* B interstitial in the (211) twin boundary of WSi2 with the C11b structure, Γ = 1/0.85 atoms/nm²: DFT-r2SCAN (remark: not checked against measurements) segregation energy from an interstitial site in bulk WSi2 (negative if bound) (most stable site) -1.71 eV